- HfPdZn4 [P6/mmm, #191], neutral N interstitial, 36-atom cell, from the pure elements: DFT-LDA (remark: doubtful: it includes the strain energy of another functional's geometry) E_form -1.87 eV
- La5CoSn [P4/mmm], neutral Co-on-Sn antisite, 28-atom cell, from the pure elements: DFT (PBEsol) E_form 3.48 eV
- Sc5Se4 [I4/m], neutral Sc vacancy (5-fold site), 27-atom cell, Sc-rich: TM (remark: doubtful: it includes the strain energy of another functional's geometry) E_form 1.07 eV
- K2Li2PbO4 [C2/m, #12], neutral F interstitial, 27-atom cell, from the pure elements: HSE06 hybrid DFT (remark: doubtful: it includes the strain energy of another functional's geometry) E_form -0.53 eV
- Pd6BiO8 [Fm-3m, #225], neutral vacant O site, 30-atom cell, from the pure elements: DFT (PBEsol) E_form 2.89 eV
- La2FeNiGe4 [Amm2, #38], neutral Ni-on-Fe antisite, 32-atom cell, from the pure elements: r2SCAN+rVV10 E_form -1.30 eV
- ordered PtSe1.6Te0.4 [P-3m1, #164], neutral Se-on-Pt antisite (site 1 of 3), 45-atom cell, from the pure elements: rVV10 E_form 1.38 eV
- YMo2Si2C [P4/mmm, #123], neutral vacant Y site, 48-atom cell, from the pure elements: r2SCAN meta-GGA E_form 4.66 eV